the reaction TiCl2* + H* → TiCl* + HCl* on Al-terminated Al3Ti(110) was studied in harmonic transition-state theory on RPBE//rev-vdW-DF2, where its log10 of the forward rate constant in s⁻¹ (200 °C, per site at unit coverages) equals -2.7, its log10 of the forward rate constant in s⁻¹ (300 °C, per site at unit coverages) equals 0.3, its log10 of the forward rate constant in s⁻¹ (400 °C, per site at unit coverages) equals 2.4 and its log10 of the backward rate constant in s⁻¹ (300 °C, per site at unit coverages) equals 11.5. the reaction Mo(PhEt)2* → Mo(cyclo[C(CHCH3)CHCHCHCHCH])(PhEt)* + H* on Mo(110) precovered with 4.6 H per nm² (1.75 nm² cell, PhEt: ethylbenzene) was studied in harmonic transition-state theory on r²SCAN+rVV10//rev-vdW-DF2 (remark: the same calculation in rev-vdW-DF2 missed its lab check on clean surfaces' barriers; may be too fast, as any rise to the separated fragments isn't counted), where its log10 of the forward rate constant in s⁻¹ (200 °C) equals 12.0, its log10 of the forward rate constant in s⁻¹ (300 °C) equals 12.2 and its log10 of the forward rate constant in s⁻¹ (400 °C) equals 12.4.